| crystal | case | theory | remark | result |
|---|---|---|---|---|
| amorphous In-Ga-Zn-O (In:Ga:Zn = 1:3:2) | Ga atom (bonded to 5 O; 3.92 Å from the defect) at an O vacancy with one H 3.6 Å away (charge -1; as H on metal; the missing O was bonded to 1 Ga and 3 Zn; the metals nearest to the vacant site are Zn at 1.2 Å, Ga at 1.6 Å, Zn at 2.4 Å, Ga at 3.0 Å and Ga at 3.5 Å) | HSE06 on r2SCAN geometries | such values missed their lab check; a learned potential made the glass; metals trap two of the electrons, and in HSE06 such forms are almost never as stable as charge +1 | quadrupole coupling C_Q of ⁷¹Ga -12.0 MHz |
| amorphous In-Ga-Zn-O (In:Ga:Zn = 3:2:1) | Ga atom (bonded to 4 O at 1.84 to 1.89 Å), pristine structure from quench run 6 | r²SCAN | such values missed their lab check; a learned potential made the glass | quadrupole coupling C_Q of ⁷¹Ga -8.2 MHz; field-gradient asymmetry η 0.82 |
| amorphous In-Ga-Zn-O (In:Ga:Zn = 1:2:1) | Ga atom (bonded to 4 O; 3.05 Å from the defect) at an O vacancy holding one H (charge +1; as H on metal; the missing O was bonded to 1 In and 2 Zn; nearest metals Zn at 1.9 Å, In at 1.9 Å, Zn at 1.9 Å, Ga at 3.5 Å and Ga at 3.7 Å) | LAK on r2SCAN geometries | such values missed their lab check; a learned potential made the glass; includes a lasting rearrangement of the glass; the sign means little, as η is near 1 | quadrupole coupling C_Q of ⁷¹Ga -20.2 MHz |
| amorphous In-Ga-O with In:Ga = 1:1 | Ga atom (bonded to 5 O at 1.82 to 2.17 Å), pristine structure from quench run 5 | r²SCAN | such values missed their lab check; a learned potential made the glass | quadrupole coupling C_Q of ⁷¹Ga -31.5 MHz; field-gradient asymmetry η 0.67 |
| amorphous In-Ga-O with In:Ga = 1:5 | Ga atom (bonded to 4 O; 2.22 Å from the defect) at interstitial H (charge -1; as a hydroxyl; nearest metals Ga at 2.2 Å, In at 2.6 Å, Ga at 2.8 Å, Ga at 2.8 Å and Ga at 3.1 Å) | HSE06 on r2SCAN geometries | such values missed their lab check; a learned potential made the glass; metals trap two of the electrons, and in HSE06 such forms are almost never as stable as charge +1; includes a lasting rearrangement of the glass | quadrupole coupling C_Q of ⁷¹Ga -15.0 MHz |
| amorphous In-Ga-Zn-O (In:Ga:Zn = 2:3:1) | Ga atom (bonded to 6 O; 3.29 Å from the defect) at an O vacancy (charge +2; the missing O was bonded to 2 In and 2 Zn; nearest metals In at 1.8 Å, Zn at 2.0 Å, Zn at 2.3 Å, In at 3.0 Å and Ga at 3.3 Å) | HSE06 on r2SCAN geometries | such values missed their lab check; a learned potential made the glass | quadrupole coupling C_Q of ⁷¹Ga -8.0 MHz |
| amorphous Ga-Zn-O with Ga:Zn = 1:1 | Ga atom (bonded to 4 O at 1.84 to 1.90 Å), pristine structure from quench run 6 | r²SCAN | such values missed their lab check; a learned potential made the glass | quadrupole coupling C_Q of ⁷¹Ga -14.8 MHz; field-gradient asymmetry η 0.85 |
| amorphous Ga-Zn-O with Ga:Zn = 5:1 | Ga atom (bonded to 5 O; 3.97 Å from the defect) at an O vacancy (charge +2; the missing O was bonded to 3 Ga; nearest metals Ga at 1.9 Å, Ga at 2.6 Å, Ga at 2.8 Å, Ga at 3.0 Å and Ga at 3.0 Å) | r²SCAN | such values missed their lab check; a learned potential made the glass; includes a lasting rearrangement of the glass | quadrupole coupling C_Q of ⁷¹Ga -15.7 MHz; field-gradient asymmetry η 0.35 |
| amorphous Ga-Zn-O with Ga:Zn = 2:1 | Ga atom (bonded to 4 O at 1.82 to 1.88 Å) (the higher in coupling of 2 such), pristine structure from quench run 8 | HSE06 on r2SCAN geometries | such values missed their lab check; a learned potential made the glass; the sign means little, as η is near 1 | quadrupole coupling C_Q of ⁷¹Ga -14.1 MHz |
| amorphous In-Ga oxide (In:Ga = 2:1) | Ga atom (bonded to 4 O at 1.80 to 1.92 Å), defect-free, quenched sample 7 | r²SCAN | such values missed their lab check; a learned potential made the glass | quadrupole coupling C_Q of ⁷¹Ga -14.2 MHz; field-gradient asymmetry η 0.81 |
| amorphous In-Ga-Zn-O (In:Ga:Zn = 2:1:3) | Ga atom (bonded to 4 O; 2.97 Å from the defect) at an O vacancy holding one H (charge +1; as H on metal; the missing O was bonded to 2 In and 1 Ga; nearest metals In at 2.1 Å, In at 2.3 Å, Ga at 2.7 Å, Zn at 3.0 Å and Ga at 3.2 Å) | LAK on r2SCAN geometries | such values missed their lab check; a learned potential made the glass; includes a lasting rearrangement of the glass | quadrupole coupling C_Q of ⁷¹Ga 10.5 MHz |
| amorphous Ga2O3 | Ga atom (neighbours O at 1.87, 1.93, 1.97 and 1.99 Å; H at 1.63 Å; nearest metal Ga at 3.02 Å; 1.63 Å from the defect) at interstitial H (charge -1; as H on metal; nearest metals Ga at 1.6 Å, Ga at 1.8 Å, Ga at 2.8 Å, Ga at 2.9 Å and Ga at 3.0 Å) | r²SCAN | such values missed their lab check; a learned potential made the glass; usually not the lowest form at this charge | quadrupole coupling C_Q of ⁷¹Ga 29.0 MHz; field-gradient asymmetry η 0.71 |
| amorphous In-Ga-Zn-O (In:Ga:Zn = 1:4:1) | Ga atom (bonded to 5 O; 3.85 Å from the defect) at an O vacancy (charge 0; the missing O was bonded to 1 In, 1 Ga and 2 Zn; nearest metals Zn at 1.7 Å, In at 1.7 Å, Zn at 1.8 Å, Ga at 2.4 Å and Ga at 3.6 Å) | HSE06 on r2SCAN geometries | such values missed their lab check; a learned potential made the glass | quadrupole coupling C_Q of ⁷¹Ga 15.1 MHz |
| amorphous In-Ga-Zn-O (In:Ga:Zn = 10:1:1) | Ga atom (bonded to 4 O; 1.50 Å from the defect) at an O vacancy (charge 0; the missing O was bonded to 2 Ga and 1 Zn; nearest metals Ga at 1.5 Å, Ga at 1.7 Å, Zn at 2.1 Å, Ga at 3.2 Å and In at 3.5 Å) | LAK on r2SCAN geometries | such values missed their lab check; a learned potential made the glass; it may ionize in a larger cell | quadrupole coupling C_Q of ⁷¹Ga -16.6 MHz |
| amorphous In-Ga-Zn-O (In:Ga:Zn = 4:1:1) | Ga atom (bonded to 5 O; 2.71 Å from the defect) at interstitial H (charge +1; as a hydroxyl; nearest metals Ga at 2.7 Å, Ga at 2.7 Å, In at 2.8 Å, In at 2.8 Å and In at 3.0 Å) | LAK on r2SCAN geometries | such values missed their lab check; a learned potential made the glass; the sign means little, as η is near 1 | quadrupole coupling C_Q of ⁷¹Ga 12.8 MHz |
| amorphous In-Ga-O with In:Ga = 1:2 | Ga atom (bonded to 4 O; 3.38 Å from the defect) at an O vacancy (charge 0; the missing O was bonded to 3 Ga; nearest metals Ga at 1.5 Å, Ga at 1.5 Å, Ga at 2.4 Å, Ga at 3.0 Å and Ga at 3.0 Å) | r²SCAN | such values missed their lab check; a learned potential made the glass | quadrupole coupling C_Q of ⁷¹Ga -24.6 MHz; field-gradient asymmetry η 0.26 |
| amorphous In-Ga-Zn-O (In:Ga:Zn = 3:1:1) | Ga atom (bonded to 4 O at 1.82 to 1.86 Å), pristine structure from quench run 6 | r²SCAN | such values missed their lab check; a learned potential made the glass | quadrupole coupling C_Q of ⁷¹Ga 18.3 MHz; field-gradient asymmetry η 0.67 |